DFT results

With transition-state theory on r2SCAN+rVV10, we obtain for the reaction [C5H7O2]* + MoO2Cl2 → Cl* + [C5H7O2]MoO2Cl* at a full inhibitor layer of acetylacetone (enol) (bound by Hacac + OH* → C5H7O2* + H2O; 3.6 per nm²), less one molecule per cell, on amorphous Al2O3 with 7.2 OH/nm² (surface cell area 1.11 nm², p = 10 Pa) (remark: not checked against measurements; a surface atom is drawn up, over an unknown barrier; from a constrained structure, not a true saddle; one patch of a glass that a learned potential made; the product can fall back, so it assumes a further step that takes 1 s; the slab has a lower form; the top may be a constrained point on the way into the layer; with estimated vibrations) a log10 of the net turnover frequency in s⁻¹ at 250 °C, neglecting competing reactions of -11.0, a log10 of the net turnover frequency in s⁻¹ at 400 °C, neglecting competing reactions of -11.5 and a log10 of the net turnover frequency in s⁻¹ at 550 °C, neglecting competing reactions of -11.8.
With transition-state theory on optB88-vdW//r2SCAN+rVV10, we obtain for the reaction O-H* + Ru(tmm)(CO)3 → O-Ru(CO)3(tmm·H)* (Ru(tmm)(CO)3 = tricarbonyl(trimethylenemethane)ruthenium) at a full inhibitor layer of tris(dimethylamino)(methyl)silane (bound by SiMe(NMe2)3 + H* → SiC5H15N2* + C2H7N; 1.4 per nm²), less one molecule per cell, on amorphous SiO2 with 4.1 OH/nm² (surface cell area 1.45 nm², p = 10 Pa) (remark: not checked against measurements; one patch of a glass that a learned potential made; the product can fall back, so it assumes a further step that takes 1 s; the slab has a lower form; with estimated vibrations) a log10 of the net turnover frequency in s⁻¹ at 150 °C, neglecting competing reactions of -1.5, a log10 of the net turnover frequency in s⁻¹ at 250 °C, neglecting competing reactions of -1.6 and a log10 of the net turnover frequency in s⁻¹ at 350 °C, neglecting competing reactions of -3.1.
With transition-state theory on r2SCAN+rVV10, we obtain for the reaction Ru(EtCp)2 → C14H17Ru* + H* (by C-H scission; Ru(EtCp)2 = bis(ethylcyclopentadienyl)ruthenium) at a full inhibitor layer of acetic acid (bound by AcOH → C2H3O2* + ½ H2; 7.6 per nm²), less one molecule per cell, on clean (0001) surface of ruthenium (surface cell area 1.57 nm², p = 10 Pa) (remark: not checked against measurements; assumes that the H is carried off; with estimated vibrations) a log10 of the net turnover frequency in s⁻¹ at 150 °C, neglecting competing reactions of -3.9, a log10 of the net turnover frequency in s⁻¹ at 250 °C, neglecting competing reactions of -3.5 and a log10 of the net turnover frequency in s⁻¹ at 350 °C, neglecting competing reactions of -3.1.
With transition-state theory on rev-vdW-DF2//r2SCAN+rVV10, we obtain for the reaction N-H* + TiI4 → N-TiI3* + HI on a-Si3N4 surface bearing 4.3 NH2 groups and 4.3 NH groups per nm² (surface cell area 1.16 nm², p = 10 Pa) (remark: this method missed its lab check on sticking probabilities; its edge-sharing tetrahedra may be unusually reactive; one patch of a glass that a learned potential made; other bonds change too; the adsorbed by-product has given its proton to another atom; the slab has a lower form) a log10 of the net turnover frequency in s⁻¹ at 150 °C, neglecting competing reactions of 3.6, a log10 of the net turnover frequency in s⁻¹ at 250 °C, neglecting competing reactions of 2.5, a log10 of the net turnover frequency in s⁻¹ at 350 °C, neglecting competing reactions of 1.6 and a log10 of the net turnover frequency in s⁻¹ at 450 °C, neglecting competing reactions of 1.0.